PBEsol predicts that SrCuFe₂F₈ (Cmmm) has a largest spin moment on one atom of 3.551 μB. r2SCAN gives a Sb atom occupying a Te lattice site (6-fold site) in La₂Te₃MoO₁₂ (Pnma) (substitution level 1/12) (remark: doubtful: differences from other cells or methods may come from unequal k-meshes, smearings or other settings) a largest spin moment on one atom of 0.170 μB. BEEF-vdW predicts that Sr₆TiMnSn₂O₁₄ (Amm2) has a largest spin moment on one atom of 2.681 μB. PBEsol predicts that a (110)-oriented slab of YMnAu₄ (~8 Å thick, outermost Au replaced by Cu) has a largest spin moment on one atom of 4.075 μB. LDA+U predicts that MgV₂O₅ (Cmcm) has a largest spin moment on one atom of 1.028 μB. LDA gives the (11-20) surface of Cr₂InCl₆ (P-31m) (12.4 Å thick) a largest spin moment on one atom of 3.622 μB. PBEsol predicts that KNaRu₂O₆ (C2/c) (remark: not the ground state) has a largest spin moment on one atom of 0.452 μB. PBEsol predicts that the (010) surface of SrMn₂F₆ (C2/m) (4.1 Å thick) (remark: not the ground state) has a largest spin moment on one atom of 4.122 μB. N12 gives Co₂TeO₃Cl₂ (P2₁/m) a largest spin moment on one atom of 2.468 μB. r2SCAN gives cotunnite-type EuCl₂ a largest spin moment on one atom of 6.601 μB. HISS gives the (100) surface of La₂FeAlO₆ (I4/m) (8.1 Å thick) (remark: not the ground state; doubtful: the result may have an error that comes from the set-up or the analysis) a largest spin moment on one atom of 4.184 μB. LDA gives the (11-20) surface of RbGdO₂ (R-3m) (7.0 Å thick) a largest spin moment on one atom of 6.829 μB.